DFT results

With DFT (PBEsol), we obtain for a SrHfO₃-based perovskite alloy with 1 In on the Hf sublattice and 1 F on the O sublattice per 8 formula units (lowest arrangement found, stress-free, space group P1, pseudocubic axes a ≤ b ≤ c) (remark: not checked against measurements; includes local shifts around the defects) an average polar displacement of Hf along a of 0.001 angstrom, a polar displacement parallel to b averaged over hafnium sites of 0.005 angstrom, a mean Hf polar displacement along the c axis of 0.017 angstrom and an ionic polarisation (point-charge model, formal valences) of 1.4 μC/cm².